First-principles data

When BH3(ads) → BH2(ads) + H(ads) on Me-amd-precovered (2.5 nm⁻²) Ir(111) (1.61 nm² cell, Me-amd: N,N'-dimethylacetamidinate) is calculated with RPBE//rev-vdW-DF2 (remark: any barrier to entering the layer is left out; no saddle was found on the path; further bonds break past the saddle; the top lies below the separated reactants or products), the apparent barrier along the proposed path, referenced to the gas-phase reactant is -2.02 eV. We ran RPBE//rev-vdW-DF2 on the Cl dissociation step Mo((CH3)3CN)2Cl2* → Mo((CH3)3CN)2Cl* + Cl* on molybdenum(110) at an B precoverage of 24.0 nm⁻² (1.75 nm² cell) (remark: the barrier may be far too high, as the path may not begin at the reactant's lowest pose; the search may have missed a lower arrangement of the layer; no saddle was found on the path) and found that its apparent barrier along the proposed path, referenced to the gas-phase reactant is 0.64 eV. When the elementary step Al(C2H5)3* → Al(C2H5)2* + C2H5* over the Al/Ir termination of IrAl(110) after deposition of 3.9 Al atoms per nm² (1.02 nm² cell) is calculated with rev-vdW-DF2 (remark: this method missed its lab check on clean surfaces' barriers; no saddle was found on the path; a reactant or product has no intact minimum), the apparent barrier along the proposed path, referenced to the gas-phase reactant is -1.75 eV. We ran r²SCAN+rVV10//rev-vdW-DF2 on the reaction SiH3N(CH3)2* → SiH2N(CH3)2* + H* on Si-terminated NbSi2(10-12) precovered with 5.2 I per nm² (1.53 nm² cell) (remark: the same calculation in rev-vdW-DF2 missed its lab check on clean surfaces' barriers; the surface itself rearranges; the layer rearranges into a higher form than its reference, and a lower one may exist; any barrier to entering the layer is left out; no saddle, as the path falls straight to the products) and found that its apparent barrier along the proposed path, referenced to the gas-phase reactant is -0.62 eV. When the reaction Ti(CH3)Cl3* → TiCl3* + CH3* on Al-terminated γ-TiAl(110) precovered with 8.8 Cl per nm² (1.37 nm² cell) is calculated with optB88-vdW//rev-vdW-DF2 (remark: the same calculation in rev-vdW-DF2 missed its lab check on clean surfaces' barriers; the layer has a lower arrangement that the search missed; the surface itself rearranges; counts from the reactant's rearranged layer; the top may be too high, as its layer is in a higher form than the reactant's; the search may have missed a lower arrangement of the layer; may include a further rebuilding of the surface; the layer is metastable; no saddle, and the path may rise further), the apparent barrier along the proposed path, referenced to the gas-phase reactant is 1.32 eV. When the fragmentation of surface-bound Ru(CO)4 into surface-bound Ru(CO)3 and CO on the (0001) face of ruthenium initially covered by 3.9 CO/nm² (1.02 nm² cell) is calculated with r²SCAN+rVV10//rev-vdW-DF2 (remark: the same calculation in rev-vdW-DF2 missed its lab check on clean surfaces' barriers; the barrier may be far too high, as the top wasn't joined to the reactant; no saddle, as the path falls straight to the products), the apparent barrier along the proposed path, referenced to the gas-phase reactant is -4.31 eV. When the reaction AlH(CH3)2* → AlH(CH3)* + CH3* on Al-terminated RuAl(100) precovered with 3.1 (Cp) per nm² (1.61 nm² cell) is calculated with r²SCAN+rVV10//rev-vdW-DF2 (remark: the same calculation in rev-vdW-DF2 missed its lab check on clean surfaces' barriers; any barrier to entering the layer is left out; no saddle, and the path may rise further), the apparent barrier along the proposed path, referenced to the gas-phase reactant is -0.68 eV.